Relaxed structures from a DFT study of interstitial C next to interstitial F in SiC (P63mc)

They can include metastable forms and reference structures, such as a clean host or a free molecule. Learned potentials proposed many of the starting structures, and made any amorphous part.

A periodic cell (C201FSi200, charge -3), relaxed in r2SCAN:
402
Lattice="15.3894 0 0 -7.6947 13.3276 0 0 0 20.1543" pbc="T T T"
Si -0.002 0.005 0.003
Si 3.079 0.005 0.003
Si 6.158 0.004 0.004
Si 12.308 0.004 0.003
Si -1.542 2.671 0.002
Si 1.538 2.671 0.004
Si 4.619 2.671 0.003
Si -0.001 5.336 0
Si 3.077 5.336 -0.001
Si -1.539 8 -0.002
Si 1.538 7.999 0.001
Si -6.156 10.666 -0.001
Si -3.076 10.666 0
Si 0 10.664 0.002
Si 3.076 10.664 0.002
Si 6.153 10.666 -0.001
C -0.001 0.008 1.887
C 3.078 0.008 1.888
C 6.157 0.005 1.888
C 12.309 0.005 1.887
C -1.541 2.672 1.885
C 1.538 2.672 1.89
C 4.618 2.672 1.886
C 7.694 2.667 1.873
C 10.772 2.668 1.874
C -3.066 5.346 1.857
C 0.001 5.337 1.885
C 3.076 5.337 1.885
C 6.142 5.347 1.856
C 9.232 5.348 1.868
C -4.609 8.013 1.864
C -1.538 8.004 1.884
C 1.538 8.001 1.888
C 4.614 8.004 1.883
C 7.685 8.014 1.863
C -6.156 10.672 1.881
C -3.076 10.671 1.884
C 0 10.664 1.888
C 3.076 10.664 1.888
C 6.152 10.671 1.883
C 1.538 13.322 1.875
Si -0.004 1.786 2.525
Si 3.081 1.786 2.525
Si 6.16 1.785 2.53
Si 9.233 1.772 2.516
Si 12.306 1.785 2.529
Si 1.538 4.45 2.522
Si -1.543 4.451 2.52
Si 4.619 4.451 2.519
Si 7.677 4.455 2.492
Si 10.788 4.456 2.495
Si -3.082 7.115 2.516
Si -0.003 7.113 2.522
Si 3.079 7.113 2.522
Si 6.158 7.116 2.515
Si 9.232 7.141 2.494
Si -4.616 9.783 2.519
Si -1.54 9.778 2.523
Si 1.538 9.777 2.524
Si 4.617 9.779 2.522
Si 7.693 9.785 2.516
Si -6.156 12.448 2.521
Si -3.076 12.447 2.522
Si 0.001 12.443 2.524
Si 3.075 12.443 2.524
Si 6.153 12.447 2.521
C 7.635 4.472 4.333
C 10.829 4.474 4.336
C 9.231 7.183 4.344
C 9.232 1.728 4.381
C -0.002 1.787 4.417
C 3.079 1.788 4.417
C 6.157 1.778 4.415
C 12.31 1.778 4.413
C -1.534 4.449 4.41
C 1.538 4.45 4.414
C 4.61 4.45 4.41
C -3.079 7.125 4.409
C -0.003 7.113 4.415
C 3.078 7.113 4.414
C 6.154 7.126 4.408
C -4.614 9.797 4.406
C -1.542 9.778 4.415
C 1.538 9.773 4.417
C 4.618 9.779 4.415
C 7.69 9.802 4.402
C -3.079 12.448 4.411
C -0.004 12.431 4.417
C 3.08 12.431 4.417
C 6.155 12.449 4.41
C -6.156 12.455 4.412
Si -0.002 0.011 5.039
Si 3.08 0.01 5.039
Si 6.156 0.006 5.043
Si 12.311 0.006 5.043
Si 1.538 2.672 5.041
Si 4.63 2.672 5.045
Si 13.836 2.672 5.046
Si -0.006 5.332 5.039
Si 3.08 5.332 5.039
Si 6.164 5.341 5.028
Si 12.302 5.342 5.03
Si 9.229 5.386 4.973
Si -4.623 8.016 5.048
Si -1.549 8 5.044
Si 1.537 7.996 5.041
Si 4.623 8.002 5.042
Si 7.698 8.023 5.038
Si -6.156 10.676 5.037
Si -3.081 10.674 5.042
Si -0.005 10.66 5.045
Si 3.081 10.66 5.044
Si 6.157 10.676 5.04
Si 1.538 13.319 5.045
Si 7.721 2.681 5.065
Si 10.747 2.678 5.063
F 9.232 3.689 5.803
C 9.21 5.89 6.718
C 0 0.011 6.928
C 3.078 0.012 6.928
C 1.538 2.672 6.93
C 4.623 2.669 6.935
C 13.843 2.669 6.936
C -0.007 5.33 6.927
C 3.082 5.33 6.927
C 6.179 5.321 6.918
C 12.286 5.32 6.916
C -1.542 7.996 6.931
C 1.537 7.989 6.929
C 4.617 7.996 6.93
C -4.569 8.093 6.928
C 7.64 8.116 6.917
C -0.004 10.644 6.933
C 3.08 10.645 6.933
C -6.156 10.69 6.924
C -3.071 10.686 6.926
C 6.146 10.689 6.925
C -1.561 13.283 6.929
C 1.538 13.285 6.943
C 4.64 13.28 6.928
C 7.614 2.515 6.982
C 10.857 2.5 6.974
Si 7.675 6.324 7.538
Si 9.237 8.906 7.549
Si 7.657 0.807 7.584
Si 10.812 0.8 7.583
Si 1.539 0.895 7.555
Si 4.623 0.889 7.557
Si 13.844 0.889 7.557
Si 6.195 3.539 7.584
Si 12.265 3.54 7.583
Si -0.011 3.552 7.556
Si 3.087 3.552 7.556
Si -1.567 6.208 7.551
Si 1.537 6.212 7.556
Si 4.639 6.208 7.553
Si 10.767 6.271 7.567
Si -3.07 8.923 7.559
Si -0.006 8.87 7.559
Si 3.079 8.871 7.558
Si 6.14 8.932 7.557
Si -1.547 11.537 7.561
Si 1.538 11.525 7.563
Si 4.624 11.538 7.561
Si -4.614 11.561 7.553
Si 7.692 11.561 7.553
Si 9.244 3.211 7.713
C 9.309 4.921 7.833
C 7.638 6.29 9.445
C 7.675 0.82 9.483
C 10.794 0.818 9.483
C 1.539 0.89 9.455
C 4.62 0.885 9.46
C 13.847 0.884 9.46
C -0.003 3.55 9.456
C 3.081 3.55 9.456
C 6.174 3.547 9.482
C 12.292 3.548 9.482
C -1.535 6.212 9.452
C 1.539 6.211 9.454
C 4.614 6.212 9.452
C 10.839 6.304 9.477
C -3.066 8.908 9.46
C 0 8.872 9.457
C 3.078 8.872 9.456
C 6.146 8.904 9.457
C 9.234 8.899 9.458
C -1.543 11.535 9.461
C 1.539 11.522 9.462
C 4.621 11.533 9.461
C -4.616 11.557 9.455
C 7.693 11.556 9.455
C 9.235 3.31 9.621
Si 9.243 5.254 9.693
Si -0.002 0.002 10.075
Si 3.079 0.002 10.075
Si 7.681 2.59 10.142
Si 10.788 2.589 10.143
Si 1.539 2.666 10.073
Si 4.63 2.667 10.078
Si 13.837 2.668 10.078
Si -0.005 5.328 10.07
Si 3.083 5.328 10.07
Si 6.177 5.344 10.071
Si 12.293 5.346 10.078
Si -4.607 8.016 10.092
Si -1.547 7.99 10.07
Si 1.539 7.987 10.073
Si 4.625 7.99 10.07
Si 7.69 8.008 10.082
Si -0.003 10.647 10.077
Si 3.081 10.647 10.077
Si -6.156 10.663 10.072
Si -3.078 10.661 10.079
Si 6.157 10.659 10.078
Si -1.548 13.3 10.09
Si 1.539 13.299 10.09
Si 4.627 13.298 10.09
C 9.234 5.313 11.92
C 0.001 -0.001 11.97
C 3.076 -0.001 11.97
C 7.671 2.635 12.021
C 10.798 2.635 12.022
C -1.536 2.659 11.975
C 1.539 2.664 11.967
C 4.614 2.659 11.974
C -0.001 5.326 11.966
C 3.08 5.327 11.966
C 6.16 5.328 11.968
C 12.311 5.327 11.973
C -4.62 8.008 11.984
C -1.542 7.992 11.967
C 1.539 7.99 11.967
C 4.62 7.991 11.966
C 7.698 8.002 11.975
C -6.156 10.666 11.97
C -3.083 10.661 11.974
C -0.002 10.654 11.971
C 3.08 10.654 11.971
C 6.161 10.659 11.973
C -1.549 13.315 11.985
C 1.539 13.313 11.983
C 4.628 13.314 11.985
Si 0.001 1.777 12.596
Si 3.077 1.777 12.596
Si 6.145 1.766 12.621
Si 9.234 1.768 12.61
Si 12.323 1.766 12.622
Si -1.548 4.44 12.594
Si 1.539 4.441 12.591
Si 4.627 4.441 12.591
Si 7.722 4.445 12.569
Si 10.746 4.445 12.569
Si -3.088 7.103 12.59
Si -0.004 7.103 12.591
Si 3.082 7.103 12.59
Si 6.166 7.102 12.588
Si 9.234 7.065 12.559
Si -4.623 9.77 12.602
Si -1.544 9.767 12.594
Si 1.539 9.767 12.594
Si 4.622 9.767 12.594
Si 7.701 9.767 12.598
Si -6.156 12.438 12.596
Si -3.083 12.432 12.603
Si -0.004 12.432 12.602
Si 3.082 12.432 12.602
Si 6.162 12.432 12.603
C 0.003 1.776 14.496
C 3.075 1.776 14.496
C 6.145 1.768 14.513
C 9.234 1.769 14.507
C 12.323 1.767 14.514
C -1.538 4.439 14.494
C 1.539 4.441 14.491
C 4.616 4.439 14.492
C 7.693 4.437 14.489
C 10.774 4.437 14.489
C -3.079 7.106 14.492
C -0.001 7.106 14.491
C 3.078 7.106 14.49
C 6.157 7.106 14.49
C 9.233 7.104 14.482
C -4.619 9.777 14.499
C -1.542 9.771 14.494
C 1.539 9.771 14.493
C 4.619 9.771 14.493
C 7.697 9.775 14.497
C -6.156 12.44 14.496
C -3.083 12.436 14.501
C -0.003 12.435 14.5
C 3.081 12.434 14.5
C 6.161 12.435 14.5
Si 0.002 0 15.117
Si 3.076 0 15.117
Si -1.536 2.664 15.12
Si 1.539 2.665 15.115
Si 4.614 2.664 15.119
Si 7.693 2.666 15.112
Si 10.775 2.666 15.112
Si -0.001 5.328 15.111
Si 3.079 5.328 15.11
Si 6.162 5.326 15.106
Si 9.234 5.327 15.099
Si 12.306 5.326 15.107
Si -1.543 7.993 15.11
Si 1.539 7.993 15.111
Si 4.621 7.993 15.109
Si 7.701 7.991 15.104
Si 10.766 7.992 15.104
Si -6.156 10.663 15.116
Si -3.081 10.66 15.117
Si -0.002 10.658 15.115
Si 3.08 10.658 15.114
Si 6.159 10.659 15.115
Si -1.543 13.323 15.123
Si 1.539 13.324 15.119
Si 4.621 13.323 15.123
C 0 0.002 17.008
C 3.077 0.002 17.008
C -1.536 2.667 17.009
C 1.539 2.667 17.006
C 4.614 2.667 17.008
C 7.694 2.665 17.004
C 10.773 2.665 17.004
C -3.077 5.332 17
C 0.001 5.331 17.001
C 3.076 5.331 17.001
C 6.154 5.332 16.999
C 9.233 5.331 16.997
C -4.617 7.998 16.998
C -1.538 7.998 16.999
C 1.539 7.996 17.002
C 4.615 7.997 16.999
C 7.694 7.998 16.997
C -6.156 10.666 17.006
C -3.077 10.663 17.006
C -0.001 10.66 17.005
C 3.078 10.66 17.004
C 6.155 10.663 17.005
C -1.54 13.325 17.01
C 1.539 13.324 17.007
C 4.618 13.325 17.01
Si 1.539 0.891 17.638
Si 4.617 0.89 17.638
Si 7.695 0.889 17.635
Si 10.772 0.889 17.635
Si 13.85 0.89 17.639
Si 0 3.556 17.637
Si 3.077 3.556 17.637
Si 6.156 3.556 17.632
Si 9.233 3.556 17.631
Si 12.311 3.556 17.633
Si -1.539 6.221 17.628
Si 1.539 6.22 17.633
Si 4.616 6.221 17.627
Si 7.696 6.22 17.626
Si 10.771 6.22 17.626
Si -3.078 8.885 17.63
Si -0.001 8.884 17.634
Si 3.078 8.884 17.633
Si 6.155 8.885 17.629
Si 9.233 8.886 17.629
Si 1.539 11.549 17.635
Si 4.616 11.55 17.638
Si -4.617 11.552 17.636
Si -1.539 11.55 17.638
Si 7.694 11.552 17.636
C 1.539 0.893 19.532
C 4.617 0.892 19.532
C 7.695 0.889 19.526
C 10.771 0.889 19.526
C 13.849 0.892 19.532
C 0 3.558 19.531
C 3.077 3.558 19.531
C 6.154 3.558 19.524
C 9.233 3.558 19.523
C 12.312 3.558 19.524
C -1.534 6.226 19.518
C 1.538 6.223 19.527
C 4.61 6.226 19.518
C 7.692 6.226 19.517
C 10.774 6.226 19.517
C -3.074 8.891 19.521
C 0.001 8.888 19.528
C 3.076 8.888 19.528
C 6.15 8.891 19.52
C 9.233 8.891 19.521
C 1.538 11.549 19.527
C -4.616 11.556 19.53
C -1.537 11.553 19.531
C 4.614 11.553 19.53
C 7.693 11.556 19.53
Si -3.074 5.34 20.141
Si 6.15 5.341 20.14
Si 9.233 5.339 20.147
Si -4.613 8.003 20.143
Si 7.69 8.003 20.143
Si 9.233 -0.001 20.152
Si 7.695 2.668 20.151
Si 10.771 2.668 20.152
Si 4.615 8.001 20.151
